Computed values

crystal; system; theory; remark; transition-state energy relative to the separated reactants [eV]; activation energy E_a referenced to the adsorbed state [eV]; E_TS(inhibited) − E_TS(uninhibited), each at its best site [eV]; ΔE, separated reactants → adsorbed products [eV]; overall reaction energy, separated reactants to separated products [eV]
non-crystalline SiO2 with 4.1 surface OH groups per square nanometer; "reaction O-H* + Ru(dmpd)2 → O-Ru(dmpd)* + Hdmpd (Ru(dmpd)2 = bis(2,4-dimethylpentadienyl)ruthenium) at a full inhibitor layer of bis(dimethylamino)dimethylsilane (bound by SiMe2(NMe2)2 + H* → SiC4H12N* + C2H7N; 2.1 per nm²), less one molecule per cell,, 1.45 nm² cell"; HSE06-D3(BJ)//r2SCAN+rVV10; "not checked against measurements; one patch of a glass that a learned potential made; the reference layer relaxed to a lower form; the slab has a lower form"; 0.59; 1.45; 0.41; -0.30; 0.96